DFT results

Task: estimate the r2SCAN+rVV10 result for Te2S [Cm, #8].
Answer: magnetic moment per atom 0.00 μ_B/atom